Calculated properties

Calculations on the [1-10] step on the (110) surface of Al1 Ni1 in Pm-3m (unreconstructed, one layer high, from the vicinal (5 5 -1) surface with terraces 14.3 Å wide, second lowest-energy edge termination in PBEsol at midway chemical potentials, whose least coordinated atom is Ni with 7 neighbours, with 0.5 fewer Al atoms per period than the crystal and its terraces would have) with DFT (PBEsol) yield an E_step(unrelaxed) − E_step(relaxed) per step period of 249 meV, a number of missing neighbors within 2.98 Å per step period, in excess of those of the terraces of 4, a repeat distance along the step of 4.05 Å and a step height h of 2.02 Å.
With DFT (PBEsol), we obtain for the step along [001] on the (110) surface of Cu in Fm-3m (unreconstructed, one layer high, from the vicinal (650) surface with terraces 13.9 Å wide) an E_step(unrelaxed) − E_step(relaxed) per step period of 6 meV, a number of missing neighbors within 3.03 Å per step period, in excess of those of the terraces of 1, a repeat distance along the step of 3.57 Å and a step height h of 1.26 Å.
Calculations on the close-packed step with a triangular microfacet (type B) between (111) terraces of Al in Fm-3m (unreconstructed, one layer high, from the vicinal (331) surface with terraces 5.7 Å wide) with DFT (PBEsol) yield an E_step(unrelaxed) − E_step(relaxed) per step period of 27 meV, a number of missing neighbors within 3.41 Å per step period, in excess of those of the terraces of 2, a repeat distance along the step of 2.84 Å and a step height h of 2.32 Å.
With DFT (PBEsol), we obtain for the A step, running along a close-packed direction and exposing a square microfacet, on N-terminated (111) terraces of N1 Ti1 in Fm-3m (unreconstructed, one layer high, from the vicinal (112) surface with terraces 6.9 Å wide, lowest-energy edge termination in PBEsol at midway chemical potentials, whose least coordinated atom is N with 3 neighbours, with 0.33 fewer N atoms per period than the crystal and its terraces would have) an E_step(unrelaxed) − E_step(relaxed) per step period of -1187 meV, a number of missing neighbors within 2.53 Å per step period, in excess of those of the terraces of 0.0, a repeat distance along the step of 2.98 Å and a step height h of 2.43 Å.